Simulation summary

crystal	space group	case	theory	remark	result
wurtzite AlN	P63mc	B on Al's site next to Mg on Al's site, charge 0, spin 1/2, about Cs symmetry, nucleus: N with 3 Al at 1.89 to 1.90 Å, with the most spin	hybrid DFT (HSE06)	-	¹⁴N isotropic hyperfine coupling constant 25.0 MHz; nitrogen-14 anisotropic hyperfine parameter (A∥ − a)/2 37.2 MHz; quadrupolar coupling constant C_Q for nitrogen-14 5.79 MHz; asymmetry parameter of the electric-field-gradient (EFG) tensor 0.04; atomic spin population (Voronoi partitioning) 0.823 electrons; local s-channel spin population (PAW-sphere projection) 0.019 electrons
GaN	-	Be_Ga-V_Ga, charge -2, spin 1, about C1 symmetry, nucleus: N with 3 Ga at 1.92 to 1.93 Å, 3.63 Å from the atom with the most spin	r²SCAN on HSE06 geometries	in a test radical the isotropic part was over 25% off the all-electron value	¹⁴N isotropic hyperfine coupling constant 29.4 MHz; nitrogen-14 anisotropic hyperfine parameter (A∥ − a)/2 18.0 MHz